First-principles data

Within r2SCAN+rVV10, Al_5 on F-terminated TiN(111), F filling every site of the next N layer (most stable structure that is 3D or stands on the surface) (remark: an idealized termination) is found to have a shortest Al-Al distance within the cluster of 2.39 Å, a shortest distance to a surface F atom of 1.82 Å, a net Bader charge on the cluster of 1.09 e, a net Hirshfeld spin moment on the cluster of 0.0 μB and an adhesion energy against the free cluster frozen in this shape (positive if bound) of 0.88 eV.

Within r2SCAN+rVV10, Al_2 on hydroxylated monoclinic HfO2(-111) (2.3 terminal, 2.3 bridging OH per nm²) (lowest in energy among the flat-lying isomers) is found to have a shortest Al-Al distance within the cluster of 2.53 Å, a shortest distance to a surface O atom of 1.82 Å, a net Bader charge on the cluster of 1.00 e, a net Hirshfeld spin moment on the cluster of 0.0 μB and an adhesion energy against the free cluster frozen in this shape (positive if bound) of 3.06 eV.